Computed values

formula  case  theory  remark  result
polar o-HfO2 with 3.12% of the cations replaced by Mg and 1.56% of the O sites left vacant as compensation  mechanically free, single Hf31MgO63 SQS, monodomain, long axis as 1, polarization as 3, sign of P taken from the fluorite reference  r2SCAN+rVV10  not checked against measurements  e33 -1.25 C/m2; e31 -1.43 C/m2; e32 -1.40 C/m2; e15 -0.23 C/m2; e24 0.61 C/m2
wurtzite AlN with Er on 16.7% of the cation sites  stress-free, one quasi-random Al40Er8N48 cell, single domain  r2SCAN  not checked against measurements  e33 1.74 C/m2; e31 -0.69 C/m2; e15 -0.34 C/m2; e31,f piezoelectric coefficient of a substrate-clamped film -1.39 C/m2
polar orthorhombic (Pca21) HfO2 with Ca on 3.12% of the cation sites and compensating vacancies on 1.56% of the O sites  (111) film at +3% biaxial strain, one quasi-random Hf31CaO63 cell, single domain, axis 1 the long one and 3 along the polarization as counted from fluorite  LDA  not checked against measurements; functionals disagree widely  e33 -1.10 C/m2
La,Gd-codoped polar orthorhombic (Pca2_1) HfO2 with La on 6.25% and Gd on 6.25% of the cation sites and compensating vacancies on 3.12% of the O sites  mechanically free, single Hf28La2Gd2O62 SQS, monodomain, long axis as 1, polarization as 3, sign of P taken from the fluorite reference  r2SCAN+rVV10  not checked against measurements  e33 -0.86 C/m2; e31 -0.21 C/m2; e32 -0.95 C/m2; e15 0.07 C/m2; e24 0.84 C/m2